compound, symmetry, theory, remark, net magnetic moment [μB per atom]
orthorhombic ScWB4, Pbam, r2SCAN, -, 0.0
tetragonal Zr16CoSi7, I422, r2SCAN, -, 0.0
orthorhombic Li3AuS2, Ibam, r2SCAN+rVV10, -, 0.0
trigonal Ca24Co5InO36, P-3, r2SCAN+U, the magnetic order is undecided, 0.1